Calculated properties

Task: estimate the PBE result for the (110) face of CrGe2Mn (Fm-3m) (8.2-Å-thick slab) (remark: doubtful: it includes the strain energy of another functional's geometry).
Answer: surface energy 0.5 J/m²